When the reaction Ru(C6H6)(chd) → C12H13Ru* + H* (by C-H scission; Ru(C6H6)(chd) = (benzene)(1,3-cyclohexadiene)ruthenium) at a full inhibitor layer of acetic acid (bound by AcOH → C2H3O2* + ½ H2; 7.6 per nm²) on clean Ru(0001) (1.57 nm² cell, gas at 10 Pa) is calculated with transition-state theory on optB88-vdW//r2SCAN+rVV10 (remark: not checked against measurements; from a constrained structure, not a true saddle; the final products' energy is unknown; the inhibitors move aside, over an unknown barrier; with estimated vibrations), the log10(net TOF / s⁻¹) at 150 °C, without competing reactions is -72.2, the log10(net TOF / s⁻¹) at 250 °C, without competing reactions is -58.7 and the log10(net TOF / s⁻¹) at 350 °C, without competing reactions is -49.4.

When the reaction OH* + HexSH → C6H13S* + H2O (HexSH = hexanethiol) on amorphous SiO₂ with a methylated surface, used as a model of SiOCH, having 2.8 Si-CH₃ and 1.4 OH per square nanometer (1.45 nm² cell, gas at 10 Pa) is calculated with transition-state theory on HSE06-D3(BJ)//r2SCAN+rVV10 (remark: r2SCAN+rVV10 missed its lab check on sticking probabilities; one patch of a glass that a learned potential made; the slab may have a lower form), the log10(net TOF / s⁻¹) at 150 °C, without competing reactions is -11.3, the log10(net TOF / s⁻¹) at 250 °C, without competing reactions is -9.5, the log10(net TOF / s⁻¹) at 350 °C, without competing reactions is -8.2 and the log10(net TOF / s⁻¹) at 450 °C, without competing reactions is -7.3.

When the reaction Ru(tmm)(CO)3 → Ru(tmm)(CO)2* + CO (Ru(tmm)(CO)3 = tricarbonyl(trimethylenemethane)ruthenium) at a full inhibitor layer of butyltrihydroxysilane (bound by Si(nBu)(OH)3 + NH2* → SiC4H11O3* + NH3; 3.4 per nm²), less one molecule per cell, on a-Si₃N₄ with 4.3 NH₂/nm² and 4.3 NH/nm² (1.16 nm² cell, gas at 10 Pa) is calculated with transition-state theory on rev-vdW-DF2//r2SCAN+rVV10 (remark: not checked against measurements; its edge-sharing tetrahedra may be unusually reactive; one patch of a glass that a learned potential made; the reference layer relaxed to a lower form; the slab has a lower form; with estimated vibrations), the log10(net TOF / s⁻¹) at 150 °C, without competing reactions is -20.5, the log10(net TOF / s⁻¹) at 250 °C, without competing reactions is -16.6 and the log10(net TOF / s⁻¹) at 350 °C, without competing reactions is -14.0.

We ran transition-state theory on rev-vdW-DF2//r2SCAN+rVV10 on the reaction CF3COOH → C2O2F3* + H* on a-Al₂O₃ slab with 7.2 surface OH per nm² (1.11 nm² cell, gas at 10 Pa) (remark: this method missed its lab check on sticking probabilities; no saddle was found; one patch of a glass that a learned potential made; the product can fall back, so it assumes a further step that takes 1 s; the slab has a lower form) and found that its log10(net TOF / s⁻¹) at 150 °C, without competing reactions is 3.7, its log10(net TOF / s⁻¹) at 250 °C, without competing reactions is 0.3, its log10(net TOF / s⁻¹) at 350 °C, without competing reactions is -2.0 and its log10(net TOF / s⁻¹) at 450 °C, without competing reactions is -3.7.

When the reaction PC4H11O3* → PC4H10O2* + HO* at a full inhibitor layer of butylphosphonic acid (bound by BuPO3H2 → PC4H10O3* + ½ H2; 5.4 per nm²) on clean W(110) (1.48 nm² cell) is calculated with transition-state theory on rev-vdW-DF2//r2SCAN+rVV10 (remark: r2SCAN+rVV10 missed its lab check on layers' densities and losses; an unconfirmed saddle; faster ways of decomposing weren't searched; other bonds change too; the initial surface has a lower form; the product can fall back, so it assumes a further step that takes 1 s; the products may lie far above their lowest places; with estimated vibrations), the log10(net TOF / s⁻¹) at 150 °C, without competing reactions is 1.4, the log10(net TOF / s⁻¹) at 250 °C, without competing reactions is 1.2, the log10(net TOF / s⁻¹) at 350 °C, without competing reactions is 1.1 and the log10(net TOF / s⁻¹) at 450 °C, without competing reactions is 1.0.